First-principles data

At the HSE06@PBE level, BaGa<sub>2</sub>As<sub>2</sub>(0 1 0) surface (P2<sub>1</sub>/c, monoclinic) (thickness t = 19.7 Å) shows an EA of 2.4 eV.
At the DFT (r2SCAN) level, ScGaN<sub>2</sub>(11-20) surface (P3m1, trigonal) (thickness t = 10.1 Å) (remark: doubtful: it includes the strain energy of another functional's geometry) shows a surface energy per unit area of 1.5 J m-2.
According to DFT (LDA), SnSi3 (P1) has a near-Fermi-level density of states (DOS, window half-width ≈ 0.4 eV) of 0.131 states/eV per atom.
At the DFT (r2SCAN) level, a 2D sheet of CrAsS<sub>4</sub> (remark: not the ground state) shows a VBM depth below vacuum of 6.3 eV.
At the vdW-DF2 level, HfZr<sub>2</sub>N<sub>3</sub>(10-10) surface (P-3m1, trigonal) (thickness t = 5.6 Å) shows a near-Fermi-level density of states (DOS, window half-width ≈ 0.2 eV) of 0.525 states/eV per atom.
According to PBE+U, phosphorus substituting for oxygen (next to 2 Hf and 1 Ti) in Hf<sub>2</sub>ZrTiO<sub>8</sub> (P-4m2, tetragonal) (site fraction 1/16) (remark: doubtful: the moment doesn't fit the electron count, so bands are partly filled on this k-mesh) has a computed largest energy gap near the Fermi level of 0.207 eV and a computed highest occupied to lowest unoccupied eigenvalue gap of 0.000 eV.
According to PBE+D3(BJ)-ATM, PtPd<sub>2</sub> (P-3m1, trigonal) (remark: doubtful) has a near-Fermi-level density of states (DOS, window half-width ≈ 0.4 eV) of 1.554 states/eV per atom.
At the PBE+D4 level, MgCdZn<sub>2</sub>O<sub>4</sub>(0 1 0) surface (Amm2, orthorhombic) (thickness t = 12.0 Å) (remark: doubtful: it includes the strain energy of another functional's geometry) shows a surface energy per unit area of 2.4 J m-2.
According to PET-OMat-S (machine-learned potential), the (0 1 0) surface of TiSi (titanium monosilicide) (Cmmm, orthorhombic) (thickness t = 6.2 Å) has a surface energy per unit area of 1.0 J m-2.
At the BLYP level, tetragonal tungstic oxide(1 0 0) surface (P4/ncc, tetragonal) (thickness t = 13.4 Å) shows an EA of 7.4 eV. Experimentally, WO3 (P21/c) has an electron affinity of 6.4 eV.
According to DFT (r2SCAN), FeCo<sub>3</sub>Ni<sub>4</sub>B<sub>4</sub> (Amm2, orthorhombic) has an enthalpy of formation of -0.2 eV atom⁻¹.
At the DFT-PBEsol level, zinc-blende cadmium(II) selenide(1 1 0) surface (thickness t = 12.9 Å) shows an EA of 4.6 eV. Experiment gives CdSe (hexagonal, P63mc) an electron affinity of 4.95 eV.
At the DFT-PBEsol level, Al<sub>6</sub>Sb<sub>2</sub>PAs<sub>3</sub> (P31m, trigonal) shows a computed band gap of 1.0 eV.
At the DFT-PBE level, IrPtAl<sub>3</sub>(11-20) surface (P3m1, trigonal) (thickness t = 4.2 Å) shows a work function φ of 4.6 eV.
At the DFT-PBE level, WMoO6 (Pmn21) shows a CBM effective mass of 0.76 mₑ.
According to DFT-PBEsol, AgCuAu<sub>3</sub>Sn<sub>3</sub> (Pm, monoclinic) has a near-Fermi-level density of states (DOS, window half-width ≈ 0.4 eV) of 0.420 states/eV per atom.
According to MACE-MPA-0 (machine-learned potential), CoPd(11-20) surface (P-6m2, hexagonal) (thickness t = 6.6 Å) has a surface energy per unit area of 1.6 J m-2.
According to DFT-PBEsol, PbHCl(11-20) surface (P6<sub>3</sub>/mmc, hexagonal) (thickness t = 7.8 Å) has a surface energy per unit area of 0.2 J m-2.
At the DFT-PBE level, a neutral interstitial oxygen atom in Fe (elemental iron) (I4/mmm, tetragonal) (32-atom simulation cell, with respect to the elemental phases) shows an E<sub>form</sub> of -0.2 eV.
At the PBE+D3(BJ) level, NbSnSe<sub>2</sub>Te<sub>2</sub> (P2/m, monoclinic) shows an average interlayer distance d of 6.118 Å.
According to DFT (LDA), a neutral missing arsenic atom (site 5 of 6) in YSc<sub>3</sub>AlInAs<sub>6</sub> (Pmm2, orthorhombic) (24-atom simulation cell, with respect to the elemental phases) (remark: doubtful: it includes the strain energy of another functional's geometry) has an E<sub>form</sub> of 2.5 eV.
At the DFT-PBEsol level, zinc substituting for indium (next to 1 In and 3 Se) in In<sub>2</sub>Ga<sub>2</sub>S<sub>3</sub>Se (P3m1, trigonal) (1-in-8 doping, with +1.5% equibiaxial strain parallel to (0001)) shows a computed highest occupied to lowest unoccupied eigenvalue gap of 0.000 eV.
At the SevenNet-l3i5 (machine-learned potential) level, neutral aluminum on the carbon site (6-fold site) in rhombohedral tetraaluminium tricarbide (biaxially strained by -1.5% in the (0001) plane, supercell of 28 atoms, carbon-rich) shows an E<sub>form</sub> of 5.0 eV.
According to DFT-PBE, MgZn<sub>2</sub>SiO<sub>5</sub> (P4/nmm, tetragonal) (remark: doubtful) has a m<sub>h</sub>* (harmonic average over directions) of 1.742 mₑ.